r2SCAN gives the 237Np Mössbauer spectrum of magnesium platinum neptunium oxide Mg₂PtNpO₈ (Cmmm) an isomer shift against NpAl2 (Np) of -62 mm/s.

r2SCAN gives the indium tantalum sulfide InTaS₂ (P-6m2) an electrons per atom (filled shells, In 5s) of 1.3, a band centre from the Fermi level (filled shells, In 5s) of -4.69 eV, an electrons per atom (filled shells, In 5p) of 1.6, an electrons per atom (filled shells, Ta 5d) of 4.0, an electrons per atom (filled shells, S 3p) of 4.4 and a band centre from the Fermi level (filled shells, S 3p) of -3.99 eV.

r2SCAN gives Ti5ON4 (Immm) an elastic constant (C44) of 140 GPa, an elastic constant (C55) of 221 GPa and an elastic constant (C66) of 149 GPa.

r2SCAN+rVV10 gives La4CoBiSb (Cmcm) a colour CIELAB (L*) of 70, a colour CIELAB (a*) of 2, a colour CIELAB (b*) of -1 and a colour CIELAB (C*) of 2.

r2SCAN+U gives ThNp2F11 (Ibam) a mean Bader basin volume (Th) of 16.9 Å³, a mean Bader basin volume (Np) of 17.6 Å³ and a mean Bader basin volume (F) of 16.1 Å³.

r2SCAN gives the gallium chromium sulfide GaCrS₃ (C2/c) a hole mass (at 2° from [101]) of 1.1 m_e, a hole mass (along b) of 3.1 m_e and a hole mass (at 22° from c) of 8.9 m_e.

r2SCAN gives Sc₂Mg₂InGa intermetallic (P-6m2) a bulk modulus of 66 GPa.

r2SCAN predicts that NbCrMn (Imma) has a states at the Fermi level per eV per atom of its element (Nb 4d) of 0.91, a states at the Fermi level per eV per atom of its element (Cr 3d) of 1.21 and a states at the Fermi level per eV per atom of its element (Mn 3d) of 0.78.

r2SCAN gives Ca5TiN4F2 (Amm2) an electron mass (along b) of 0.62 m_e, an electron mass (along a) of 0.74 m_e and an electron mass (along c) of 0.83 m_e.

r2SCAN predicts that SrInGa intermetallic (C2/m) has a volume of 27 Å³ per atom.

r2SCAN+U gives Mo₂(PO₄)₃ (P1) a mean Bader basin volume (Mo) of 9.9 Å³, a mean Bader basin volume (P) of 2.8 Å³ and a mean Bader basin volume (O) of 16.2 Å³.

r2SCAN predicts that MnAu₃Zn₂ intermetallic (P4/mmm) has a reflectance (450 nm) of 59 %, a reflectance (550 nm) of 65 %, a reflectance (633 nm) of 72 % and a reflectance (650 nm) of 74 %.